First-principles data

| formula | space group | case | theory | remark | result |
|---|---|---|---|---|---|
| the reaction CCN* → C2* + N* on Ru(10-15) | - | - | harmonic transition-state theory on optB88-vdW//rev-vdW-DF2 | the same calculation in rev-vdW-DF2 missed its lab check on barriers | log10 of the forward rate constant in s⁻¹ (200 °C) -2.8; log10 of the forward rate constant in s⁻¹ (300 °C) -0.1; log10 of the forward rate constant in s⁻¹ (400 °C) 1.8; log10 of the backward rate constant in s⁻¹ (300 °C, per site at unit coverages) -7.9 |
| gas-phase dissociative ionization e⁻ + Zr(MeCp)2(OMe) → Zr(MeCp)2 + OCH3⁺ (rearranged) + 2 e⁻ | - | - | ωB97M-V//ωB97X-D3(BJ) | not checked against measurements | thermochemical threshold energy at 0 K 11.98 eV |
| indium gallium zinc oxide | P2/m, #10 | nitrogen–silicon complex (NO–SiGa), Ga and Zn ordered in rows, charge +2, C1 symmetry, local vibrational mode: the 2nd highest of 3 | PBEsol at r2SCAN's lattice | its lab check passed, but had no case like this | harmonic wavenumber 863 cm-1 |
| amorphous In₂O₃ (a-In₂O₃) | - | O atom (bonded to 3 In; 2.69 Å from the defect) at an O vacancy holding one H (charge +1; as H on metal; the missing O was bonded to 4 In; nearest metals In at 2.0 Å, In at 2.5 Å, In at 2.6 Å, In at 3.0 Å and In at 3.7 Å) | r2SCAN | such values missed their lab check; a learned potential made the glass | quadrupole coupling C_Q of ¹⁷O 6.42 MHz; field-gradient asymmetry η 0.62 |